First-principles data

Compound; System; Method; Remark; Result
parallel bilayer of SnS2 on GaSe midway between AbbA BcA and AbbA CaB stacking; sites lettered from the bottom, anions in capitals, strained to a common lattice; rev-vdW-DF2; "not checked against measurements; sensitive to the choice of valence shells"; "energy relative to AbbA BcA stacking 19.69 meV per unit cell; interlayer spacing between the facing atomic planes 3.198 Å"
parallel bilayer of SnS2 on GaS in AbbA AbC stacking; sites lettered from the bottom, anions in capitals, strained to a common lattice; rev-vdW-DF2; "not checked against measurements; sensitive to the choice of valence shells"; "energy relative to AbbA BcA stacking 67.26 meV per unit cell; interlayer spacing between the facing atomic planes 3.691 Å"
parallel bilayer of CdBr2 on InSe in AbbA AbC stacking; sites lettered from the bottom, anions in capitals, strained to a common lattice; optB86b-vdW; "not checked against measurements; sensitive to the choice of valence shells"; "energy relative to AbbA BcA stacking 75.16 meV per unit cell; interlayer spacing between the facing atomic planes 3.794 Å"
parallel bilayer of CdI2-type PbCl2 on InSe with its upper layer shifted 5/6 of the cell's long diagonal from AbbA AbC stacking; sites lettered from the bottom, anions in capitals, strained to a common lattice, AbbA BcA is at 1/3; r2SCAN+rVV10; not checked against measurements; "energy relative to AbbA BcA stacking 48.03 meV per unit cell; interlayer spacing between the facing atomic planes 3.468 Å; electrostatic potential step (vacuum above minus below) 30.0 mV"